Relaxed structures from a DFT study of P on Si's site next to a vacancy of Ge in SiGe (F-43m)

They can include metastable forms and reference structures, such as a clean host or a free molecule. Learned potentials proposed many of the starting structures, and made any amorphous part.

A periodic cell (Ge107PSi107, charge -2, net moment 1 μB), relaxed in HSE06:
215
Lattice="-0.0001 0 -16.6403 16.6402 0 0.0001 0 -16.6402 0" pbc="T T T"
Ge 8.434 -13.98 -16.606
Ge 13.812 -13.888 -16.599
Ge 5.591 -11.137 -16.638
Ge 11.096 -11.116 -16.633
Ge 16.633 -11.1 -16.638
Ge 5.553 -5.539 -16.638
Ge 8.341 -2.718 -16.599
Ge 5.57 -0.002 -16.633
Si 12.17 -15.329 -15.554
Si 9.782 -1.077 -15.554
Si 1.38 -15.254 -15.255
Si 15.241 -12.495 -15.264
Si 1.379 -9.704 -15.257
Si 12.475 -9.713 -15.255
Si 4.158 -6.926 -15.257
Si 9.707 -6.926 -15.255
Si 15.239 -6.918 -15.259
Si 1.372 -4.145 -15.259
Si 6.948 -4.147 -15.264
Si 12.446 -4.094 -15.286
Si 4.167 -1.381 -15.255
Si 15.188 -1.352 -15.286
Si 6.93 -15.24 -15.223
Si 4.157 -12.479 -15.249
Si 9.693 -12.477 -15.223
Si 6.932 -9.703 -15.249
Ge 13.711 -16.559 -14.023
Ge 11.012 -2.618 -14.023
Ge 5.532 -13.862 -13.856
Ge 11.117 -13.886 -13.912
Ge 16.628 -13.867 -13.869
Ge 2.766 -11.09 -13.867
Ge 8.316 -11.078 -13.855
Ge 13.864 -11.102 -13.869
Ge 5.544 -8.312 -13.867
Ge 11.093 -8.317 -13.869
Ge 16.629 -8.311 -13.872
Ge 2.765 -5.535 -13.872
Ge 8.321 -5.534 -13.869
Ge 13.843 -5.504 -13.898
Ge 5.555 -2.77 -13.869
Ge 16.598 -2.749 -13.898
Ge 2.77 0.001 -13.869
Ge 8.34 -0.023 -13.912
Si 15.184 -15.27 -12.557
Si 9.723 -4.09 -12.557
Si 12.449 -1.355 -12.559
Si 4.152 -15.253 -12.47
Si 9.697 -15.243 -12.517
Si 1.381 -12.485 -12.48
Si 6.929 -12.476 -12.474
Si 12.467 -12.494 -12.495
Si 4.159 -9.705 -12.479
Si 9.706 -9.698 -12.47
Si 15.246 -9.707 -12.486
Si 1.381 -6.928 -12.485
Si 6.939 -6.927 -12.48
Si 12.475 -6.91 -12.496
Si 4.16 -4.152 -12.486
Si 15.237 -4.144 -12.494
Si 1.363 -1.381 -12.496
Si 6.948 -1.373 -12.495
Ge 11.083 -16.63 -11.125
Ge 16.6 -16.626 -11.132
Ge 2.766 -13.867 -11.083
Ge 8.325 -13.871 -11.1
Ge 13.861 -13.873 -11.111
Ge 5.546 -11.092 -11.085
Ge 11.095 -11.099 -11.096
Ge 16.635 -11.094 -11.094
Ge 2.77 -8.317 -11.095
Ge 8.321 -8.312 -11.083
Ge 13.859 -8.311 -11.104
Ge 5.548 -5.541 -11.094
Ge 11.08 -5.506 -11.132
Ge 16.63 -5.536 -11.106
Ge 2.765 -2.765 -11.104
Ge 8.327 -2.768 -11.112
Ge 13.834 -2.74 -11.14
Ge 5.552 -0.001 -11.096
Si 1.366 -15.26 -9.715
Si 6.938 -15.253 -9.704
Si 12.471 -15.256 -9.72
Si 4.164 -12.485 -9.695
Si 9.707 -12.484 -9.704
Si 15.248 -12.492 -9.712
Si 1.387 -9.71 -9.707
Si 6.939 -9.71 -9.695
Si 12.478 -9.708 -9.707
Si 4.163 -6.933 -9.707
Si 9.713 -6.912 -9.715
Si 15.25 -6.93 -9.716
Si 1.384 -4.157 -9.716
Si 6.945 -4.154 -9.712
Si 12.473 -4.14 -9.731
Si 4.161 -1.384 -9.707
Si 9.71 -1.377 -9.72
Si 15.233 -1.38 -9.731
Ge 2.774 -16.637 -8.318
Ge 13.857 -16.638 -8.324
Ge 5.557 -13.871 -8.304
Ge 11.093 -13.874 -8.315
Ge 16.633 -13.872 -8.313
Ge 2.775 -11.096 -8.314
Ge 8.325 -11.103 -8.304
Ge 13.861 -11.107 -8.317
Ge 5.55 -8.321 -8.314
Ge 11.091 -8.321 -8.318
Ge 16.638 -8.321 -8.324
Ge 2.774 -5.544 -8.324
Ge 8.326 -5.539 -8.313
Ge 13.859 -5.537 -8.34
Ge 5.561 -2.767 -8.317
Ge 11.092 -2.764 -8.324
Ge 16.631 -2.765 -8.34
Ge 8.328 0.001 -8.315
Si 4.18 -15.265 -6.912
Si 9.713 -15.259 -6.915
Si 15.241 -15.257 -6.923
Si 1.392 -12.49 -6.927
Si 6.953 -12.5 -6.904
Si 12.479 -12.498 -6.914
Si 4.169 -9.715 -6.925
Si 9.719 -9.727 -6.911
Si 15.255 -9.717 -6.937
Si 1.392 -6.938 -6.936
Si 6.943 -6.939 -6.927
Si 12.482 -6.927 -6.94
Si 4.17 -4.162 -6.937
Si 15.255 -4.161 -6.949
Si 9.711 -4.147 -6.923
Si 1.381 -1.388 -6.94
Si 6.951 -1.386 -6.914
Si 12.475 -1.381 -6.925
Ge 13.865 -8.326 -5.557
Ge 0.002 -5.549 -5.556
Ge 2.78 -2.771 -5.557
Ge 13.873 -2.78 -5.557
Ge 5.592 -16.634 -5.503
Ge 2.785 -13.874 -5.534
Ge 8.339 -13.886 -5.498
Ge 13.85 -13.895 -5.509
Ge 0.001 -11.104 -5.542
Ge 5.558 -11.104 -5.534
Ge 11.088 -11.139 -5.503
Ge 2.78 -8.326 -5.543
Ge 8.328 -8.331 -5.534
Ge 5.558 -5.547 -5.542
Ge 11.097 -5.543 -5.543
Ge 8.349 -2.756 -5.509
Ge 11.096 -0.002 -5.517
Ge 16.637 -0.003 -5.543
Si 1.383 -15.257 -4.153
Si 15.246 -12.485 -4.153
Si 1.397 -9.721 -4.155
Si 12.481 -9.712 -4.162
Si 4.175 -6.944 -4.155
Si 9.71 -6.93 -4.153
Si 15.263 -6.949 -4.171
Si 1.403 -4.169 -4.171
Si 6.938 -4.152 -4.153
Si 12.5 -4.166 -4.159
Si 4.165 -1.387 -4.162
Si 15.259 -1.406 -4.159
Si 7.026 -15.303 -4.067
Si 12.453 -15.266 -4.088
Si 9.757 -12.572 -4.067
Si 4.187 -12.502 -4.141
Si 6.956 -9.733 -4.141
Si 9.719 -1.359 -4.088
Ge 5.589 -13.891 -2.755
Ge 16.615 -13.888 -2.765
Ge 2.785 -11.113 -2.766
Ge 8.345 -11.135 -2.755
Ge 13.857 -11.095 -2.768
Ge 0.007 -8.33 -2.773
Ge 5.567 -8.331 -2.766
Ge 11.093 -8.326 -2.77
Ge 2.784 -5.554 -2.773
Ge 13.878 -5.566 -2.784
Ge 8.342 -5.521 -2.765
Ge 0.02 -2.784 -2.785
Ge 5.549 -2.764 -2.768
Ge 2.78 0 -2.77
Ge 11.166 -2.753 -2.748
Ge 13.847 -0.072 -2.748
Ge 8.484 -16.587 -2.567
Ge 11.041 -14.03 -2.567
Si 4.174 -15.261 -1.377
Si 15.207 -15.261 -1.365
Si 1.377 -12.494 -1.384
Si 12.485 -12.501 -1.394
Si 4.188 -9.735 -1.377
Si 9.715 -9.72 -1.377
Si 15.252 -9.71 -1.388
Si 1.396 -6.942 -1.388
Si 6.948 -6.923 -1.384
Si 12.477 -6.932 -1.386
Si 4.164 -4.158 -1.388
Si 15.26 -4.166 -1.413
Si 9.715 -4.113 -1.365
Si 1.386 -1.384 -1.386
Si 6.955 -1.391 -1.394
Si 7.015 -12.561 -1.347
P 12.405 -1.311 -1.323
Si 10.086 -15.632 -0.792
Ge 13.842 -2.748 -0.089
Ge 16.629 -16.636 -0.005
Ge 2.775 -13.873 0.001
Ge 2.788 -8.334 0
Ge 8.326 -8.322 0.001
Ge 13.863 -8.322 0
Ge 0 -5.547 -0.006
Ge 11.09 -5.535 -0.005
Ge 2.775 -2.769 0

A periodic cell (Ge107PSi107, charge -1), relaxed in HSE06:
215
Lattice="-0.0001 0 -16.6403 16.6402 0 0.0001 0 -16.6402 0" pbc="T T T"
Ge 11.121 -16.625 -16.625
Ge 2.508 -14.076 -16.626
Ge 13.888 -13.849 -16.638
Ge 11.092 -11.095 -16.637
Ge 8.317 -8.324 -16.637
Ge 13.866 -8.314 -16.638
Ge 0.01 -5.541 -16.635
Ge 11.149 -5.489 -16.625
Ge 14.063 -2.589 -16.57
Si 0.609 -15.675 -15.675
Si 6.91 -15.264 -15.263
Si 4.026 -12.609 -15.311
Si 9.699 -12.484 -15.254
Si 1.375 -9.718 -15.263
Si 6.9 -9.74 -15.269
Si 12.462 -9.689 -15.252
Si 4.156 -6.933 -15.259
Si 9.718 -6.903 -15.26
Si 15.255 -6.928 -15.253
Si 1.378 -4.124 -15.268
Si 6.922 -4.147 -15.26
Si 12.584 -4.067 -15.259
Si 4.084 -1.369 -15.277
Si 9.718 -1.377 -15.255
Si 12.508 -15.238 -15.237
Si 15.204 -12.443 -15.231
Si 15.562 -1.082 -15.215
Ge 2.508 -16.625 -14.075
Ge 16.545 -13.99 -13.99
Ge 5.482 -13.897 -13.897
Ge 11.094 -13.865 -13.865
Ge 2.744 -11.146 -13.9
Ge 8.296 -11.108 -13.873
Ge -0.001 -8.322 -13.872
Ge 5.531 -8.339 -13.877
Ge 11.075 -8.308 -13.865
Ge 2.771 -5.528 -13.887
Ge 8.309 -5.539 -13.873
Ge 13.871 -5.538 -13.865
Ge 5.506 -2.759 -13.897
Ge 11.11 -2.766 -13.872
Ge 16.633 -2.749 -13.852
Ge 8.311 0.001 -13.875
Ge 13.839 -11.058 -13.849
Ge 13.889 0.001 -13.849
Si 4.027 -15.312 -12.608
Si 1.338 -12.582 -12.582
Si 9.699 -15.254 -12.484
Si 6.891 -12.507 -12.506
Si 12.467 -12.47 -12.47
Si 4.136 -9.744 -12.509
Si 9.687 -9.712 -12.486
Si 15.247 -9.696 -12.474
Si 1.385 -6.926 -12.495
Si 6.926 -6.944 -12.493
Si 12.475 -6.927 -12.483
Si 4.156 -4.157 -12.485
Si 9.711 -4.157 -12.492
Si 15.255 -4.157 -12.483
Si 1.4 -1.399 -12.477
Si 6.911 -1.388 -12.502
Si 12.484 -1.382 -12.48
Si 15.204 -15.232 -12.443
Ge 16.629 -11.151 -11.151
Ge 5.481 0 -11.16
Ge 11.092 -16.637 -11.094
Ge 2.744 -13.901 -11.146
Ge 8.296 -13.873 -11.108
Ge 13.839 -13.85 -11.058
Ge 5.53 -11.109 -11.108
Ge 11.077 -11.09 -11.089
Ge 2.765 -8.339 -11.119
Ge 8.311 -8.323 -11.096
Ge 13.864 -8.308 -11.085
Ge 5.544 -5.553 -11.106
Ge 0.002 -5.543 -11.097
Ge 11.092 -5.54 -11.091
Ge 2.78 -2.773 -11.083
Ge 8.316 -2.768 -11.109
Ge 13.868 -2.772 -11.093
Ge 16.629 -0.004 -11.107
Si 1.375 -15.263 -9.717
Si 6.9 -15.269 -9.739
Si 12.462 -15.253 -9.688
Si 4.136 -12.509 -9.743
Si 9.687 -12.487 -9.711
Si 15.247 -12.475 -9.696
Si 1.375 -9.747 -9.747
Si 6.922 -9.719 -9.718
Si 12.475 -9.704 -9.704
Si 4.156 -6.951 -9.727
Si 9.706 -6.935 -9.709
Si 15.256 -6.925 -9.701
Si 1.389 -4.162 -9.706
Si 6.941 -4.166 -9.72
Si 12.483 -4.154 -9.701
Si 4.167 -1.389 -9.708
Si 9.707 -1.386 -9.707
Si 15.253 -1.383 -9.706
Ge 8.318 -16.637 -8.323
Ge -0.001 -13.872 -8.322
Ge 5.532 -13.877 -8.338
Ge 11.075 -13.866 -8.308
Ge 2.765 -11.119 -8.339
Ge 8.311 -11.096 -8.322
Ge 13.864 -11.086 -8.308
Ge 0.001 -8.342 -8.341
Ge 5.543 -8.329 -8.329
Ge 11.094 -8.315 -8.315
Ge 2.777 -5.56 -8.334
Ge 8.326 -5.546 -8.321
Ge 13.873 -5.533 -8.306
Ge 0.001 -2.771 -8.32
Ge 5.566 -2.774 -8.327
Ge 11.105 -2.763 -8.307
Ge 2.772 -0.001 -8.327
Ge 13.867 0.002 -8.313
Si 4.156 -9.727 -6.951
Si 4.178 -4.176 -6.956
Si 4.156 -15.259 -6.933
Si 9.719 -15.26 -6.903
Si 15.255 -15.254 -6.928
Si 1.385 -12.496 -6.926
Si 6.926 -12.493 -6.944
Si 12.475 -12.483 -6.926
Si 9.706 -9.71 -6.935
Si 15.256 -9.701 -6.924
Si 1.391 -6.949 -6.949
Si 6.938 -6.942 -6.941
Si 12.486 -6.926 -6.926
Si 9.718 -4.158 -6.929
Si 15.262 -4.144 -6.914
Si 1.391 -1.387 -6.935
Si 6.948 -1.391 -6.928
Si 12.499 -1.381 -6.905
Ge 5.544 -11.106 -5.553
Ge 2.777 -8.334 -5.56
Ge 0.01 -5.552 -5.552
Ge 5.562 -5.551 -5.551
Ge 2.792 -2.791 -5.577
Ge 0.01 -16.636 -5.541
Ge 11.15 -16.625 -5.489
Ge 2.771 -13.887 -5.528
Ge 8.309 -13.873 -5.538
Ge 13.871 -13.865 -5.538
Ge 0.002 -11.097 -5.543
Ge 11.092 -11.092 -5.54
Ge 8.326 -8.321 -5.545
Ge 13.873 -8.307 -5.533
Ge 11.109 -5.535 -5.534
Ge 8.35 -2.764 -5.534
Ge 13.902 -2.746 -5.499
Ge 5.549 -0.006 -5.549
Si 4.157 -12.485 -4.156
Si 9.711 -12.493 -4.156
Si 15.255 -12.483 -4.157
Si 1.389 -9.706 -4.161
Si 6.941 -9.72 -4.165
Si 12.483 -9.701 -4.154
Si 4.178 -6.956 -4.175
Si 9.718 -6.93 -4.157
Si 1.427 -4.178 -4.178
Si 6.958 -4.163 -4.163
Si 4.17 -1.418 -4.18
Si 1.378 -15.268 -4.124
Si 6.922 -15.261 -4.147
Si 12.584 -15.259 -4.066
Si 15.262 -6.915 -4.144
Si 12.499 -4.142 -4.141
Si 9.739 -1.377 -4.133
Si 15.306 -1.355 -4.093
Ge 5.507 -13.897 -2.759
Ge 11.11 -13.873 -2.765
Ge 2.78 -11.083 -2.773
Ge 8.316 -11.11 -2.767
Ge 13.868 -11.093 -2.771
Ge 0.001 -8.32 -2.77
Ge 5.566 -8.328 -2.774
Ge 11.105 -8.308 -2.763
Ge 2.792 -5.577 -2.791
Ge 8.35 -5.535 -2.764
Ge 0.105 -2.761 -2.761
Ge 5.564 -2.784 -2.784
Ge 2.764 -0.082 -2.772
Ge 8.324 0.001 -2.762
Ge 16.634 -13.852 -2.75
Ge 13.902 -5.499 -2.746
Ge 11.152 -2.736 -2.736
Ge 14.063 -16.57 -2.588
Si 4.084 -15.277 -1.369
Si 9.718 -15.255 -1.376
Si 1.4 -12.476 -1.398
Si 6.911 -12.503 -1.388
Si 12.485 -12.481 -1.382
Si 4.167 -9.708 -1.389
Si 9.707 -9.708 -1.386
Si 15.253 -9.706 -1.382
Si 1.391 -6.935 -1.386
Si 6.948 -6.928 -1.391
Si 12.499 -6.905 -1.38
Si 4.17 -4.18 -1.417
Si 9.739 -4.133 -1.376
Si 15.306 -4.093 -1.355
Si 6.925 -1.383 -1.383
P 1.351 -1.331 -1.331
Si 12.569 -1.343 -1.342
Si 15.562 -15.214 -1.082
Ge 2.764 -2.772 -0.082
Ge 8.311 -13.876 0.001
Ge 5.481 -11.161 0.001
Ge 16.629 -11.107 -0.004
Ge 2.772 -8.327 -0.001
Ge 5.549 -5.549 -0.005
Ge 8.324 -2.763 0.002
Ge 5.513 -0.006 -0.005

A periodic cell (Ge107PSi107, net moment 1 μB), relaxed in HSE06:
215
Lattice="-0.0001 0 -16.6403 16.6402 0 0.0001 0 -16.6402 0" pbc="T T T"
Ge 2.78 -8.303 -16.626
Ge 8.303 -8.303 -16.629
Ge 13.87 -8.32 -16.637
Ge 11.098 -5.55 -16.638
Ge 0.005 -5.523 -16.62
Ge 5.545 -5.49 -16.589
Ge 8.33 -2.777 -16.637
Si 4.145 -1.799 -15.614
Si 1.405 -15.326 -15.313
Si 6.898 -15.303 -15.272
Si 12.486 -15.255 -15.26
Si 4.156 -12.492 -15.262
Si 9.69 -12.5 -15.26
Si 15.274 -12.499 -15.263
Si 1.394 -9.704 -15.252
Si 6.931 -9.713 -15.25
Si 12.489 -9.725 -15.254
Si 1.429 -4.16 -15.254
Si 12.479 -4.163 -15.251
Si 9.715 -1.39 -15.256
Si 15.276 -1.395 -15.288
Si 9.73 -6.953 -15.247
Si 4.177 -6.93 -15.235
Si 15.25 -6.927 -15.243
Si 7.007 -4.201 -15.213
Ge 2.801 -0.231 -14.09
Ge 0.025 -13.915 -13.899
Ge 5.533 -13.901 -13.887
Ge 11.09 -13.875 -13.874
Ge 2.777 -11.101 -13.871
Ge 8.312 -11.11 -13.868
Ge 13.883 -11.113 -13.872
Ge 0.002 -8.32 -13.868
Ge 5.553 -8.328 -13.856
Ge 11.106 -8.344 -13.86
Ge 2.779 -5.557 -13.857
Ge 13.857 -5.554 -13.86
Ge 0.005 -2.794 -13.891
Ge 5.545 -2.825 -13.924
Ge 11.098 -2.776 -13.864
Ge 8.311 -0.014 -13.88
Ge 13.886 -0.006 -13.889
Ge 8.374 -5.579 -13.835
Si 4.14 -15.379 -12.606
Si 9.698 -15.262 -12.49
Si 15.264 -15.264 -12.494
Si 1.392 -12.508 -12.503
Si 6.918 -12.504 -12.489
Si 12.481 -12.488 -12.487
Si 4.16 -9.715 -12.476
Si 9.702 -9.722 -12.478
Si 15.259 -9.715 -12.483
Si 1.384 -6.942 -12.472
Si 6.945 -6.945 -12.469
Si 12.479 -6.945 -12.469
Si 4.177 -4.179 -12.484
Si 9.73 -4.166 -12.46
Si 15.25 -4.171 -12.487
Si 1.402 -1.418 -12.526
Si 6.91 -1.407 -12.518
Si 12.493 -1.388 -12.491
Ge 2.782 -13.936 -11.163
Ge 8.314 -13.876 -11.1
Ge 13.872 -13.875 -11.106
Ge 0.01 -11.108 -11.104
Ge 5.544 -11.108 -11.094
Ge 11.096 -11.101 -11.095
Ge 2.776 -8.327 -11.087
Ge 8.322 -8.332 -11.082
Ge 13.876 -8.326 -11.088
Ge 5.553 -5.558 -11.086
Ge 11.106 -5.553 -11.07
Ge 0.002 -5.546 -11.094
Ge 2.78 -2.788 -11.11
Ge 8.303 -2.785 -11.111
Ge 13.87 -2.777 -11.094
Ge 0.024 -0.014 -11.126
Ge 5.533 -0.023 -11.127
Ge 11.09 -0.006 -11.106
Si 1.392 -15.265 -9.726
Si 6.914 -15.264 -9.728
Si 12.477 -15.257 -9.721
Si 4.151 -12.513 -9.735
Si 9.702 -12.484 -9.712
Si 15.253 -12.481 -9.717
Si 1.386 -9.712 -9.702
Si 6.926 -9.715 -9.699
Si 12.479 -9.708 -9.706
Si 4.16 -6.938 -9.698
Si 9.702 -6.936 -9.692
Si 15.259 -6.931 -9.699
Si 1.394 -4.162 -9.709
Si 6.931 -4.164 -9.7
Si 12.489 -4.16 -9.689
Si 4.155 -1.396 -9.717
Si 9.691 -1.391 -9.72
Si 15.272 -1.391 -9.725
Ge 0.007 -13.864 -8.339
Ge 5.54 -13.875 -8.327
Ge 11.092 -13.868 -8.329
Ge 2.778 -11.095 -8.318
Ge 8.32 -11.095 -8.319
Ge 13.869 -11.091 -8.323
Ge 0.01 -8.31 -8.306
Ge 5.544 -8.32 -8.306
Ge 11.096 -8.319 -8.313
Ge 2.777 -5.543 -8.313
Ge 8.312 -5.546 -8.304
Ge 13.883 -5.542 -8.301
Ge 0.01 -2.772 -8.322
Ge 5.54 -2.774 -8.318
Ge 11.077 -2.773 -8.319
Ge 2.775 -0.004 -8.327
Ge 8.3 -0.005 -8.329
Ge 13.874 -0.001 -8.344
Si 15.248 -15.243 -6.956
Si 12.483 -1.381 -6.952
Si 4.154 -15.256 -6.932
Si 9.693 -15.251 -6.949
Si 1.384 -12.477 -6.937
Si 6.923 -12.475 -6.939
Si 12.474 -12.473 -6.94
Si 4.151 -9.679 -6.9
Si 9.702 -9.701 -6.929
Si 15.253 -9.697 -6.933
Si 1.392 -6.911 -6.906
Si 6.918 -6.925 -6.91
Si 12.481 -6.926 -6.926
Si 4.156 -4.152 -6.921
Si 9.69 -4.154 -6.914
Si 15.274 -4.15 -6.915
Si 1.389 -1.382 -6.931
Si 6.915 -1.385 -6.922
Ge 11.092 -16.633 -5.572
Ge 16.627 -16.626 -5.568
Ge 8.313 -13.86 -5.554
Ge 13.867 -13.855 -5.559
Ge 13.865 -2.766 -5.552
Ge 2.769 -13.865 -5.549
Ge 0.007 -11.075 -5.55
Ge 5.54 -11.087 -5.539
Ge 11.092 -11.085 -5.546
Ge 2.782 -8.251 -5.477
Ge 8.314 -8.314 -5.538
Ge 13.872 -8.308 -5.539
Ge 0.025 -5.515 -5.499
Ge 5.533 -5.527 -5.513
Ge 11.09 -5.54 -5.539
Ge 2.775 -2.761 -5.532
Ge 8.294 -2.765 -5.521
Ge 5.527 0.001 -5.525
Si 6.934 -15.25 -4.163
Si 1.357 -15.24 -4.174
Si 12.46 -15.233 -4.181
Si 4.154 -12.482 -4.157
Si 9.693 -12.465 -4.163
Si 15.248 -12.457 -4.171
Si 12.477 -9.693 -4.157
Si 9.698 -6.923 -4.152
Si 12.486 -4.154 -4.159
Si 9.72 -1.381 -4.175
Si 15.231 -1.349 -4.174
Si 1.392 -9.688 -4.149
Si 6.914 -9.686 -4.149
Si 15.264 -6.92 -4.15
Si 1.405 -4.101 -4.088
Si 6.898 -4.142 -4.111
Si 4.136 -1.383 -4.117
Si 4.14 -6.808 -4.035
Ge 8.358 -16.618 -2.796
Ge 13.835 -16.619 -2.794
Ge 5.527 -13.889 -2.774
Ge 11.092 -13.842 -2.781
Ge 16.627 -13.845 -2.787
Ge 2.775 -11.087 -2.77
Ge 8.3 -11.085 -2.769
Ge 13.874 -11.07 -2.773
Ge 0.024 -8.288 -2.76
Ge 5.533 -8.286 -2.751
Ge 11.091 -8.308 -2.767
Ge 8.312 -5.534 -2.76
Ge 13.886 -5.525 -2.768
Ge 11.095 -2.77 -2.777
Ge 16.637 -2.674 -2.755
Ge 2.682 -0.013 -2.761
Ge 5.519 -2.741 -2.688
Ge 2.801 -5.324 -2.543
Si 4.136 -15.297 -1.391
Si 9.72 -15.239 -1.392
Si 15.231 -15.24 -1.424
Si 1.389 -12.482 -1.391
Si 6.915 -12.491 -1.389
Si 12.483 -12.462 -1.392
Si 4.155 -9.696 -1.378
Si 9.691 -9.693 -1.383
Si 15.272 -9.689 -1.382
Si 1.402 -6.887 -1.355
Si 6.91 -6.895 -1.367
Si 12.493 -6.923 -1.385
Si 9.715 -4.157 -1.383
Si 15.276 -4.126 -1.378
Si 6.991 -1.36 -1.413
Si 12.477 -1.381 -1.393
P 1.436 -1.444 -1.329
Si 4.145 -3.8 -0.974
Ge 16.637 -0.018 -0.099
Ge 11.095 -16.636 -0.003
Ge 2.775 -13.882 -0.012
Ge 8.294 -13.893 -0.009
Ge 13.865 -13.862 -0.007
Ge 0.01 -11.092 -0.002
Ge 5.54 -11.096 0
Ge 11.077 -11.095 -0.001
Ge 13.857 -2.772 -0.002
Ge 5.519 -0.086 -0.033
